TaMoCo6 (space group P4/mmm), +3% biaxial strain in the (001) plane by EAM (force field) -> volume 12.3 Å³/atom
In2AlP2As (space group P3m1) by GFN1-xTB (tight binding) -> shear modulus (Hill average) 21.68 GPa, Young's modulus (Hill average) 58.30 GPa, elastic constant C11 96.53 GPa, elastic constant C12 47.83 GPa, elastic constant C13 41.77 GPa, elastic constant C33 107.2 GPa